Ca(N3)2 (Fddd): calculated and measured properties

Formation energy. Measurements give 14.6 kJ/mol, or 0.0216 eV/atom (formation enthalpy). Calculations give -0.201 eV/atom with r2SCAN, 0 eV/atom with the RPA on formation and cohesion (on r2SCAN's orbitals), -0.03 eV/atom with B3LYP, -0.121 eV/atom with PBE, -0.626 eV/atom with LDA, -0.229 eV/atom with SevenNet-0 (machine-learned potential), -0.217 eV/atom with SevenNet-l3i5 (machine-learned potential), -0.057 eV/atom with HSE06, -0.188 eV/atom with SG4, -0.332 eV/atom with WC, -0.241 eV/atom with PBEsol, -0.259 eV/atom with optPBE-vdW, -0.245 eV/atom with r2SCAN+D3(BJ) and -0.168 eV/atom with r2SCANh.

Density. In the lab it is 2.2 g/cm³. Calculations give 2.24 g/cm³ with r2SCANh, 2.14 g/cm³ with B3LYP, 2.24 g/cm³ with r2SCAN, 2.14 g/cm³ with PBE, 2.28 g/cm³ with r2SCAN+rVV10 and 2.19 g/cm³ with HSE06.

Bulk modulus. In the lab it is 31 GPa. Calculations give 46.81 GPa with PET-OMAD-S (machine-learned potential), 50.31 GPa with PBEsol, 46.83 GPa with HSE06, 55 GPa with r2SCAN+rVV10 and 52 GPa with r2SCAN.